DFT results

We ran r²SCAN+U on lithium vanadium oxyfluoride (Li$_2$VO$_2$F) (space group C2/m) and found that its EFG tensor eigenvalue V$_{zz}$ for F is -0.64 ×10²¹ V/m² and its asymmetry parameter η of the F EFG tensor is 0.20.